First-principles data

r²SCAN predicts that Hf4NiRh intermetallic in F-43m has a volume of 18 Å^3/atom.

r2SCAN, against HSE06's band edges gives substitutional cobalt on the tin site in indium tin oxide (In4Sn3O12) in P-1 a position of the defect's donor level below E_CBM of 1.48 eV, an acceptor level position above E_v of 2.12 eV and a distance of the deepest charge transition level from the closer band edge of 1.28 eV.

r²SCAN gives potassium beryllium phosphate in Pna2_1 a net spin moment of 0.0 μB/atom.

r²SCAN gives Zr3Au intermetallic in Pm-3m a ΔE_f of -0.2 eV atom⁻¹.